Simulation summary

| Compound | Symmetry | Case | Theory | Phonon-induced electrical resistivity parallel to the basal plane at 300 K [μΩ·cm] | ρ<sub>ph</sub>(300 K) along c [μΩ·cm] | Dimensionless electron–phonon coupling λ<sub>el</sub>-ph | Electron mean free path at 300 K [nm] | measured |
|---|---|---|---|---|---|---|---|---|
| Cd<sub>2</sub>SnTi | P4/mmm | on the lattice of TiAu2Sn | GGA-PBEsol | 8.183 | 9.623 | 0.133 | 20.36 | - |
| PdTiZr | P4/mmm | - | r2SCAN meta-GGA | 30.62 | 47.59 | 0.533 | 4.938 | - |
| hcp Cu | P6<sub>3</sub>/mmc | - | r2SCAN meta-GGA | 2.287 | 2.036 | 0.163 | 32.52 | Cu (Fm-3m): resistivity 1.69 μΩ cm (293 K, pure), electron–phonon coupling constant 0.13 (tunnelling); Cu (fcc, Fm-3m): resistivity 1.7 μΩ cm (293 K) |
| MoNb<sub>2</sub>P<sub>4</sub>Ta | P3m1 | on the lattice of TaW2MoP4 | r2SCAN meta-GGA | 24.29 | 22.28 | 0.193 | 11.97 | - |